Computed values

O solute at the 52.2° asymmetric Σ75 (3 $\bar{4}$ 0)/(2 $\bar{1}$1 10) boundary in NiAl (CsCl structure), lowest arrangement found, 4.88 solute atoms per nm²
functional: DFT-PBEsol
remark: not checked against measurements; the solute changed the boundary's structure; a lower structure may exist
mean energy change per solute atom on segregation from its lowest-energy site in bulk NiAl (negative if trapped): -2.76 eV